{"compound": "(10-1)-oriented C4H6O7Sr surface", "space_group": "P21, no. 4", "system": "terminated by H (out of CH), with 2 O, H, H, O, C, C (out of CH) and H beneath", "method": "r²SCAN+rVV10", "filled surface states above valence top [eV]": 0.52, "tensile surface stress averaged over directions [N/m]": 0.3}
{"compound": "Ca2NiO4", "space_group": "I4/mmm", "method": "r²SCAN+U", "net moment [μB/atom]": 0.0}
{"compound": "GaCuSeS", "space_group": "I212121, no. 24", "system": "Cu_Ga center", "method": "hybrid DFT (HSE06)", "transition level above valence band (-1/-2) [eV]": 0.94, "transition level below conduction band (-1/-2) [eV]": 0.80}
{"compound": "Cd3HgTe4", "space_group": "P-43m, no. 215", "system": "Te_i center", "method": "hybrid DFT (HSE06)", "transition level above valence band (+2/+1) [eV]": 0.25, "transition level below conduction band (+2/+1) [eV]": 0.87, "transition level above valence band (+1/0) [eV]": 0.30, "transition level below conduction band (+1/0) [eV]": 0.82}
{"compound": "GeTe0.933Se0.067", "space_group": "R3m, no. 160", "system": "substitutionally disordered alloy", "method": "r²SCAN+rVV10", "mean nearest neighbour distances (Ge–Te) [Å]": 2.81, "mean nearest neighbour distances (Ge–Se) [Å]": 2.62}
{"compound": "Nb3SBr3Cl4", "space_group": "P3m1", "method": "r²SCAN+rVV10", "layer spacing in the crystal [Å]": 6.21, "shortest contact between layers [Å]": 3.46}
{"compound": "bixbyite In2O3", "space_group": "Ia-3", "system": "Hf on In's site next to a vacancy of In", "method": "hybrid DFT (HSE06)", "remark": "the host may rearrange around Hf_In–v_In(+1)", "binding energy (positive if they attract) (Hf_In(+1) + v_In(0) → Hf_In–v_In(+1)) [eV]": 0.53}
{"compound": "(110)-oriented ZnNiSb surface", "space_group": "F-43m, no. 216", "system": "ZnNiSb-terminated, with ZnNiSb beneath", "method": "DFT (r2SCAN)", "surface energy [J/m2]": 1.1}
{"compound": "(111)-oriented ZnAg2Mg surface", "space_group": "Fm-3m, no. 225", "system": "terminated by half a layer of Mg, with Ag beneath", "method": "DFT (r2SCAN)", "surface energy [J/m2]": 1.2}
{"compound": "(21-30)-oriented MgK6O4 surface", "space_group": "P63mc, no. 186", "system": "K-terminated, with K (out of KMgO), K, half a layer of O, half a layer of O, 2 K, half a layer of O, MgO (out of KMgO) and K beneath", "method": "DFT (r2SCAN)", "remark": "The ionisation energy lies outside the usual range, so it may be wrong", "surface energy [J/m2]": 0.3}
{"compound": "SnGeO4", "space_group": "I41md", "system": "N on O's site, site 8b at 0 0.19 0.73", "method": "hybrid DFT (HSE06)", "transition level above valence band (0/-1) [eV]": 2.21, "transition level below conduction band (0/-1) [eV]": 0.85}
{"compound": "β-gallium sesquioxide", "system": "H_i–N_O center", "method": "PBE0", "remark": "N_O–H_i(+5) may not be converged", "transition level above valence band (+5/+3) [eV]": 1.09}
{"compound": "strontium metagermanate (SrGeO3)", "space_group": "P-1, no. 2", "system": "Sr_i center, in the growth that favours it most", "method": "r²SCAN with HSE06 band edges", "remark": "further charges may be stable", "formation energy with Fermi level in mid gap [eV]": 2.02}
{"compound": "K2ZrB2O6", "space_group": "R-3m, no. 166", "system": "Va_B center, in the growth that favours it most", "method": "r²SCAN with HSE06 band edges", "formation energy with Fermi level in mid gap [eV]": 2.98}
{"compound": "(001)-oriented CuAu-ordered Ga2SbAs surface", "system": "terminated by half a layer of Ga, with Sb beneath, from the bulk band edges", "method": "hybrid DFT (HSE06)", "ionization energy [eV]": 4.6}
{"compound": "(100)-oriented Sn2AgYS4 surface", "space_group": "P2/m, no. 10", "system": "terminated by half a layer of YSn, with 2 S beneath", "method": "DFT (r2SCAN)", "calculated gap at face [eV]": 0.77}
{"compound": "CsGaSe3", "space_group": "P21/c", "system": "Sb on Se's site, site 4e at 0.05 0.68 0.86", "method": "r²SCAN+rVV10 with HSE06 band edges", "remark": "further charges may be stable", "zero phonon line (electron capture at charge 0) [eV]": 1.86, "relaxation energy (electron capture at charge 0) [eV]": 1.05, "mean phonon energy (electron capture at charge 0) [meV]": 11, "lower bound on the Huang Rhys factor (electron capture at charge 0)": 93.6, "classical barrier to nonradiative capture (electron capture at charge 0) [eV]": 0.16, "emission peak if radiative (electron capture at charge 0) [eV]": 0.81}
{"compound": "(101)-oriented SnZn2La5 surface", "space_group": "I4/mcm, no. 140", "system": "terminated by half a layer of La, with La and Zn beneath", "method": "DFT (r2SCAN)", "work function [eV]": 2.5}
{"compound": "HfCa6O8", "space_group": "Fm-3m, no. 225", "system": "N_O center, site 24e at 0.22 0 0", "method": "r²SCAN with HSE06 band edges", "transition level above valence band (+3/+2) [eV]": 0.73, "transition level below conduction band (+3/+2) [eV]": 5.11, "transition level above valence band (+2/+1) [eV]": 0.74, "transition level below conduction band (+2/+1) [eV]": 5.11, "transition level above valence band (+1/0) [eV]": 1.42, "transition level below conduction band (+1/0) [eV]": 4.43}
{"compound": "Cs3SmP2S8", "space_group": "P21/c", "system": "(001) surface, ending in Cs over S, from the bulk band edges", "method": "r²SCAN+rVV10", "remark": "4f levels left out", "electron affinity [eV]": 1.7}
{"compound": "Ca3Cu", "space_group": "Cmcm", "method": "r²SCAN+rVV10", "volume [Å³/atom]": 32}
{"compound": "VMgBiO5", "space_group": "P21/c, no. 14", "system": "Li_Mg center, in the growth that favours it most", "method": "r²SCAN with HSE06 band edges", "formation energy with Fermi level at valence band top (charge +1) [eV]": 1.92, "formation energy with Fermi level at valence band top (charge 0) [eV]": 1.97, "formation energy with Fermi level at valence band top (charge -1) [eV]": 2.87}
{"compound": "CsN2H5", "space_group": "Pnma, no. 62", "system": "Va_Cs center, in equilibrium with the phases into which the crystal would decompose", "method": "r²SCAN with HSE06 band edges", "remark": "further charges may be stable", "formation energy with Fermi level at valence band top (charge 0) [eV]": 2.08, "formation energy with Fermi level at valence band top (charge -1) [eV]": 3.73}
{"compound": "(111)-oriented RuFe4Nb surface", "space_group": "F-43m, no. 216", "system": "terminated by 3 Fe, with Ru beneath", "method": "DFT (r2SCAN)", "work function [eV]": 4.5}
{"compound": "dicalcium stannate (Ca2SnO4)", "space_group": "Imma, no. 74", "system": "F_O center, site 8i at 0.24 0.25 0.04, in the growth that favours it most", "method": "r²SCAN with HSE06 band edges", "formation energy with Fermi level in mid gap [eV]": -0.31}
{"compound": "CdCu2GeSe2S2", "space_group": "C2, no. 5", "system": "N_Se center, in the growth that favours it most", "method": "r²SCAN with HSE06 band edges", "formation energy with Fermi level at valence band top (charge 0) [eV]": 3.30, "formation energy with Fermi level at valence band top (charge -1) [eV]": 3.35}
{"compound": "(-311)-oriented Y11Gd5O24 surface", "space_group": "P1, no. 1", "system": "terminated by 3 O, with 3 O, 3 O, 3 O and Gd2Y4 beneath, from the bulk band edges", "method": "hybrid DFT (HSE06)", "electron affinity [eV]": 1.3}
{"compound": "CaGe2O5", "space_group": "Pbam", "system": "interstitial O", "method": "r²SCAN with HSE06 band edges", "remark": "further charges may be stable", "unpaired electrons (charge +1)": 1, "unpaired electrons (charge 0)": 0.00, "unpaired electrons (charge -1)": 1, "unpaired electrons (charge -2)": 0.00}
{"compound": "InScO3", "space_group": "R-3, no. 148", "system": "Sn_In center, in the growth that favours it most", "method": "r²SCAN with HSE06 band edges", "formation energy with Fermi level at valence band top (charge +1) [eV]": -3.23, "formation energy with Fermi level at valence band top (charge -1) [eV]": 5.44}
{"compound": "BiMg2O6P", "space_group": "Pnma, no. 62", "system": "Va_Bi center", "method": "r²SCAN with HSE06 band edges", "unpaired electrons (charge -2)": 1, "unpaired electrons (charge -3)": 0.00}
{"compound": "SrLaMgTaO6", "space_group": "Pc", "system": "Li on Mg's site", "method": "r²SCAN with HSE06 band edges", "remark": "further charges may be stable", "zero phonon line (electron capture at charge 0) [eV]": 4.83, "relaxation energy (electron capture at charge 0) [eV]": 1.36, "mean phonon energy (electron capture at charge 0) [meV]": 49, "lower bound on the Huang Rhys factor (electron capture at charge 0)": 28.0, "classical barrier to nonradiative capture (electron capture at charge 0) [eV]": 2.21, "emission peak if radiative (electron capture at charge 0) [eV]": 3.47}
{"compound": "Al3BC3", "space_group": "P63cm, no. 185", "system": "Be_B center, site 4b at 1/3 2/3 0.26, in the growth that favours it most", "method": "r²SCAN with HSE06 band edges", "formation energy with Fermi level in mid gap [eV]": 0.72}